* melt-quenched amorphous InGaZnO₄ (quench rate 270 K/ps), Ga atom (with a share of the trapped electrons; neighbours O at 1.89, 1.93 and 1.98 Å; nearest metal Zn at 2.56 Å; 1.68 Å from the defect) at an O vacancy (charge 0; the missing O was bonded to 1 In, 1 Ga and 2 Zn; nearest metals Zn at 1.7 Å, Zn at 1.7 Å, Ga at 1.7 Å, In at 2.4 Å and In at 3.4 Å): r²SCAN (remark: such values missed their lab check; a learned potential made the glass; includes a lasting rearrangement of the glass) NQCC C_Q for Ga-71 33.3 MHz, quadrupole asymmetry parameter η 0.24